Computed values

| compound | symmetry | case | functional | result |
|---|---|---|---|---|
| Ba2TiO4 | P21/c | at 300 K | r²SCAN | a-axis lattice thermal conductivity 1.1 W m⁻¹ K⁻¹; b-direction phonon thermal conductivity kph 1.6 W m⁻¹ K⁻¹; lattice thermal conductivity κl in the c direction 1.1 W m⁻¹ K⁻¹ |
| BeSiAsP | Cc, No. 9 | electrons as charge carriers | r2SCAN with spin–orbit coupling | maximum S²σ/τ at 300 K 12 ×10¹⁰ W/(m K² s); maximum S²σ/τ at 600 K 31 ×10¹⁰ W/(m K² s); maximum S²σ/τ at 900 K 58 ×10¹⁰ W/(m K² s) |
| RbSb2 | C2/m, No. 12 | T/K = 300 | r2SCAN+rVV10 | phonon thermal conductivity 0.86 W m⁻¹ K⁻¹; lattice contribution to thermal conductivity in the isotopically pure limit 0.86 W m⁻¹ K⁻¹; κL at 100 nm grain size 0.71 W m⁻¹ K⁻¹; thermal diffusivity due to phonons 0.85 mm²/s; volumetric specific heat at constant volume 1.01 MJ/(m³ K); heat-capacity-weighted phonon–phonon linewidth in per cent of frequency 2.6 |
| BaAu2Te2 | I41/amd | electrons | HSE06 with spin–orbit coupling | thermopower at 900 K for a doping level of 1e+18 cm⁻³ -574 uV/K; thermopower at 900 K for a doping level of 1e+19 cm⁻³ -377 uV/K; thermopower at 900 K for a doping level of 1e+20 cm⁻³ -189 uV/K |
| chalcopyrite beryllium silicon nitride | - | - | r²SCAN | phonon free energy at 50 K 118 meV/atom; phonon free energy at 100 K 118 meV/atom; phonon free energy at 200 K 116 meV/atom; phonon free energy at 298 K 111 meV/atom; phonon free energy at 600 K 70 meV/atom; phonon free energy at 1000 K -32 meV/atom |
| CsAlO2 (caesium aluminate) | Fd-3m, No. 227 | hole-type charge carriers | HSE06 with spin–orbit coupling | thermopower at 600 K for a doping level of 1e+18 cm⁻³ 807 uV/K; thermopower at 600 K for a doping level of 1e+19 cm⁻³ 608 uV/K; thermopower at 600 K for a doping level of 1e+20 cm⁻³ 410 uV/K; thermopower at 600 K for a doping level of 1e+21 cm⁻³ 211 uV/K |
| MnCr2Se2S2 | F-43m, No. 216 | - | r²SCAN | one-dimensional r.m.s. amplitude of vibration of manganese atoms at 298 K 0.093 angstrom; one-dimensional r.m.s. amplitude of vibration of chromium atoms at 298 K 0.080 angstrom; one-dimensional r.m.s. amplitude of vibration of selenium atoms at 298 K 0.085 angstrom; one-dimensional r.m.s. amplitude of vibration of sulfur atoms at 298 K 0.085 angstrom |
| Ba2ZrF8 | Pnma | - | r²SCAN | highest polar LO phonon frequency 532 cm^-1 |